DFT results

Crystal, Space group, System, Theory, Remark, Result
4H-SiC, P63mc, "Fe on Si's site, on the hexagonal site of Si, net spin 4 μB at charge 0 and 5 μB at charge -1", DD-r²SCAN + one-dimensional multiphonon theory with HSE06 coupling, "from an extrapolated curve; other routes probably dominate; such values missed their lab check badly, and real capture can be far faster", "hole capture cross-section σ_p at 300 K via direct multiphonon emission, defect charge q = -1 before capture 3.2e-16 cm²"
initially unpassivated iridium (100) surface with fluorine adsorbed to an areal density of 20.4 atoms/nm², -, "removal of one surface atom as IrF4(g), 1.18 nm² supercell", RPBE//r²SCAN+rVV10, "not checked against measurements; a rebuilt layer, which a real surface needn't reach; an upper bound", "energy cost of removal at the easiest site found, with any ligands abstracted from the surface -0.21 eV"